Crystal; Space group; Case; Theory; Isotropic ¹³C hyperfine coupling constant [MHz]; b(¹³C) (where A∥ = a + 2b) [MHz]; Integrated spin magnetization in the atom's Voronoi volume [electrons]; Atomic s spin population ρs (PAW sphere) [electrons]; p-orbital spin population in the atom's PAW sphere [electrons]
4H-SiC; #186; Ti at the Si position adjacent to a Si vacancy defect (Ti(Si)–Vac(Si)), 4H polytype, charge -3, spin 1/2, on the hexagonal site of Si and the quasi-cubic site of Si, about C1 symmetry, nucleus: C with 4 Si at 1.88 to 1.91 Å, 2.91 Å from the atom with the most spin; HSE06; 15.2; 5.28; 0.045; 0.003; 0.027